DFT results

At the transition-state theory on rev-vdW-DF2//r2SCAN+rVV10 level, the reaction O-H* + CoCp2 → O-Co(C5H5)* + CpH (CoCp2 = bis(cyclopentadienyl)cobalt) at a full inhibitor layer of (dimethylamino)trimethylsilane (bound by SiMe3(NMe2) + H* → SiC3H9* + C2H7N; 2.8 per nm²) on a-SiO2 slab with 4.1 surface OH per nm² (1.45 nm² slab cell, gas phase at 10 Pa) (remark: not checked against measurements; a higher saddle may lie on the way; a spectator ligand has slipped on or left its metal; from a constrained structure, not a true saddle; one patch of a glass that a learned potential made; the slab has a lower form; with estimated vibrations) shows a log10 of the net turnover frequency in s⁻¹ at 150 °C, neglecting competing reactions of -32.7, a log10 of the net turnover frequency in s⁻¹ at 250 °C, neglecting competing reactions of -26.5 and a log10 of the net turnover frequency in s⁻¹ at 350 °C, neglecting competing reactions of -22.3.